{"formula": "Cs₂S(100)/Ca₂Ta₂O₇(100) junction", "xc": "r²SCAN+rVV10", "minimum interfacial distance [Å]": 2.43, "interface dipole [eV]": -2.92}
{"formula": "CaHI(001)/BaSnO₃(100) junction, fit 3", "xc": "r²SCAN+rVV10", "work of separation [J/m^2]": 0.300, "minimum interfacial distance [Å]": 3.39, "interface dipole [eV]": -0.212}
{"formula": "Ibam Ba2ZnAs2(010) on F-43m ZnSe(110)", "xc": "r²SCAN+rVV10", "work of separation [J/m^2]": 0.609, "minimum interfacial distance [Å]": 2.35, "interface dipole [eV]": -2.48}
{"formula": "GaAs₀.₆₈₇₅Sb₀.₃₁₂₅–AlAs₀.₉₃₇₅Sb₀.₀₆₂₅ heterointerface, strained to AlAs₀.₇₅Sb₀.₂₅ (001)", "xc": "HSE06 + spin-orbit coupling", "barrier height for electrons going from GaAs₀.₆₈₇₅Sb₀.₃₁₂₅ to AlAs₀.₉₃₇₅Sb₀.₀₆₂₅ [eV]": 0.169, "barrier height for holes going from GaAs₀.₆₈₇₅Sb₀.₃₁₂₅ to AlAs₀.₉₃₇₅Sb₀.₀₆₂₅ [eV]": 0.727, "calculated Eg(GaAs₀.₆₈₇₅Sb₀.₃₁₂₅) [eV]": 0.821, "calculated Eg(AlAs₀.₉₃₇₅Sb₀.₀₆₂₅) [eV]": 1.72}
{"formula": "Cu(110)/CdSnP₂(110) junction, fit 2", "xc": "r²SCAN+rVV10", "minimum interfacial distance [Å]": 2.22, "interface dipole [eV]": -0.229}
{"formula": "Er/BAs(001)", "xc": "DFT (r2SCAN)", "energy per unit interface area [J/m^2]": -1.57}
{"formula": "I-42d MgSiAs2(001) on Pm-3m BaSnO3(100)", "xc": "r²SCAN+rVV10", "work of separation [J/m^2]": 1.75, "minimum interfacial distance [Å]": 2.03, "interface dipole [eV]": 1.26}
{"formula": "PrN(100)/Si(100) junction", "xc": "r²SCAN+rVV10", "minimum interfacial distance [Å]": 1.75, "interface dipole [eV]": -2.06}
{"formula": "Mg2CdSe3", "sg": "Cc", "xc": "hybrid DFT (HSE06)", "calculated electronic band gap [eV]": 2.84}
{"formula": "Xe(110)/Ba₂ZnN₂(110) interface", "xc": "r²SCAN+rVV10 with HSE06 band edges", "barrier height for holes going from Xe to Ba₂ZnN₂ [eV]": -4.79, "barrier height for electrons going from Ba₂ZnN₂ to Xe [eV]": 0.998}
{"formula": "Ca(OH)₂/PtS₂ bilayer", "xc": "HSE06 with r²SCAN's spin-orbit shift", "calculated Eg(PtS₂) [eV]": 2.62, "calculated Eg(Ca(OH)₂) [eV]": 5.13}
{"formula": "monoclinic MoO₂(010)/Ru(0001) junction", "xc": "r²SCAN+rVV10", "work of separation [J/m^2]": 2.53, "minimum interfacial distance [Å]": 1.99, "contact potential difference V_CPD [eV]": 1.07}